First-principles data

According to r2SCAN+rVV10, Cd3ZnTe4 [P-43m] has an elastic shear modulus of 16 GPa and a Young's modulus (Y) of 42 GPa.

At the DFT-r2SCAN level, Zn8I2O15 [P-31m] shows an elastic shear modulus of 58 GPa and a Young's modulus (Y) of 154 GPa.

At the DFT-r2SCAN level, Rh11PdIn20Ga4Te4 [Amm2] shows an elastic shear modulus of 44 GPa and a Young's modulus (Y) of 115 GPa.

At the DFT-r2SCAN level, PbLa2S4 [I-42d] shows an elastic shear modulus of 29 GPa and a Young's modulus (Y) of 77 GPa.

According to DFT-r2SCAN, LaNd2O4 [R-3m] has an elastic shear modulus of 50 GPa and a Young's modulus (Y) of 134 GPa.

According to DFT-r2SCAN, Lu7SnW11SbO48 [P1] has an elastic shear modulus of 21 GPa and a Young's modulus (Y) of 51 GPa.

According to DFT-r2SCAN, Hf5SiN3 [P6_3mc] has an elastic shear modulus of 127 GPa and a Young's modulus (Y) of 317 GPa.

At the DFT-r2SCAN level, GaAl2N3 [Cmc21] shows an elastic shear modulus of 126 GPa and a Young's modulus (Y) of 314 GPa.

At the DFT-r2SCAN level, BaPt8HgSi8 [P4/m] shows an elastic shear modulus of 55 GPa and a Young's modulus (Y) of 146 GPa.

At the r2SCAN+rVV10 level, In2Ga2V2O11 [P321] shows an elastic shear modulus of 42 GPa and a Young's modulus (Y) of 106 GPa.

At the DFT-r2SCAN level, V2W4B2C5 [P-6m2] shows an elastic shear modulus of 243 GPa and a Young's modulus (Y) of 596 GPa.

At the DFT-r2SCAN level, WTc4CoIr2 [Amm2] shows an elastic shear modulus of 163 GPa and a Young's modulus (Y) of 416 GPa.